First-principles data

We ran LDA on O2SnSr (No. 99) and found that its calculated direct band gap is 1.228 eV.
When L21 AuCuZn2 ([111] axis strained uniaxially by +1%) is calculated with PBEsol+D3(BJ), the calculated E_gap is 0.00 eV.
We ran PBE on IrNi3Si4 (R3) and found that its density of states within about 0.2 eV of the Fermi energy is 0.287 states/eV per atom.
When InLiN4Ta2 (No. 119) is calculated with PET-MAD-S 1.6 (machine-learned potential), the c44 is 104.8 GPa, the isotropic Poisson ratio (VRH) is 0.269, the polycrystalline longitudinal sound velocity is 6.285 km/s, the transverse wave speed cT in a polycrystalline solid is 3.534 km/s and the elastic Debye temperature θD is 532.6 K.
We ran PBEsol on antiperovskite AlNTi3 ([110] axis strained uniaxially by +3%) and found that its wavenumber of the lowest-lying optical phonon at the Brillouin zone centre (negative if imaginary) is 176.5 1/cm.
We ran r2SCAN on Hf2O8SnZr (No. 1) ([001] axis strained uniaxially by +1.6%) and found that its calculated E_gap is 4.29 eV.
When Mg3Tm (No. 221) is calculated with PBEsol, the K0 is 34 GPa.
Experimentally, unstrained GeO2 (rutile, P42/mnm) has a band gap of 4.68 eV. We ran PBEsol on germanium(IV) oxide (GeO2) (No. 15) (+1.6% biaxial (001) strain at constant perpendicular cell length) and found that its calculated E_gap is 3.29 eV.
We ran PBE on Ge7Pb (No. 156) (+3.6% [1-100] uniaxial strain, lateral dimensions fixed) (remark: doubtful) and found that its ΔE vs. the undeformed cell is 9.580 meV/atom.
We ran PBEsol on ordered Mg0.25Cd0.75O (No. 25) (external pressure of 10 GPa) and found that its volume is 11.6 Å3/atom.
We ran PBEsol on ordered Sn0.25Si0.75O2 (No. 143) and found that its E_f is -2.48 eV/atom.
We ran PET-OMat-S (machine-learned potential) on Zn2SeTe (P-4m2) and found that its E_f is -0.57 eV/atom.